Simulation summary

According to r²SCAN+rVV10 with HSE06 band edges, molybdenum-site potassium in molybdenite (molybdenum disulfide) in P6₃/mmc, hexagonal (remark: not converged with the cell's size; a lower state may be missing; such peaks were too low in GaN) has a vertical emission energy for radiative electron capture by the -1 state of 0.61 eV.

According to r²SCAN+rVV10 with HSE06 band edges, sulfur-site iodine in tungstenite (tungsten disulfide) in P6₃/mmc, hexagonal (remark: such peaks were too low in GaN; this method missed its lab check on levels) has an emission peak energy for radiative hole capture in charge state 0 of 1.11 eV.

According to r²SCAN with HSE06 band edges, cadmium-site tantalum in zinc blende cadmium sulfide in F-43m, cubic (remark: an unsure finite-size correction; such peaks were too low in GaN) has an emission peak energy for radiative hole capture in charge state +2 of 0.69 eV.

According to r²SCAN with HSE06 band edges + a polaron self-interaction correction, B on Al's site in α-Al2O3 in R-3c (remark: such peaks were too low in GaN) has a vertical emission energy for radiative electron capture by the +1 state of 4.85 eV.

According to r²SCAN with HSE06 band edges, titanium in an interstitial position in zinc blende aluminum phosphide (remark: a lower state may be missing; such peaks were too low in GaN) has a vertical emission energy for radiative electron capture by the +2 state of 1.27 eV.

According to r²SCAN with HSE06 band edges, As on O's site in monoclinic HfO2 in P21/c (on the 4e site with 3 Hf + 1 O neighbours at a mean 2.19 Å) (remark: such peaks were too low in GaN; this method missed its lab check on levels) has an emission peak energy for radiative hole capture in charge state -1 of 2.45 eV.

At the r²SCAN with HSE06 band edges level, Ga on Ta's site in ferroelectric LiTaO3 in R3c (remark: such peaks were too low in GaN) shows a vertical emission energy for radiative electron capture by the +3 state of 2.38 eV.

According to r²SCAN+rVV10 with HSE06 band edges, tungsten-site arsenic in 2H-tungsten diselenide (remark: such peaks were too low in GaN; this method missed its lab check on levels) has a vertical emission energy for radiative electron capture by the 0 state of 0.91 eV.